DFT results

At the PBEsol ΔSCF on r2SCAN+rVV10 geometries level, a surface Ta atom (bonded to 5 N, and to Cl of the adsorbate; 0.6 Å below the adsorbate-free surface's top heavy atom; one of 2 alike) beside intact adsorbed SiH2Cl2 on clean cubic TaN(100) in a distorted geometry (adsorbed at an areal density of 0.65/nm²) (remark: its lab check passed, but had no case like this; the thin slab distorts; the surface is metastable, as it has a lower form; the slab is probably too thin, so it may be 0.4 eV off; its calibration, in a metal, may not carry over; at best metastable, as a reacted form is lower) shows a core-level Ta 4f7/2 binding energy (from the Fermi level, calibrated to one measured line) of 23.74 eV. According to RPBE ΔSCF on r2SCAN+rVV10 geometries, a surface Ta atom (bonded to H and 10 Ta; level with the adsorbate-free surface's top heavy atom; one of 3 alike) beside reacted SiH3(NiPr2) (split into C6H14NSi (on Ta) and 3 × H (on Ta)) on clean Ta(110) surface (adsorbed at an areal density of 0.81/nm²) (remark: its lab check passed, but had no case like this; other products may be lower) has a core-level Ta 4f7/2 binding energy (from the Fermi level, calibrated to one measured line) of 21.85 eV and a core-level Ta 4f7/2 binding-energy shift (relative to the substrate's own line) of 0.28 eV.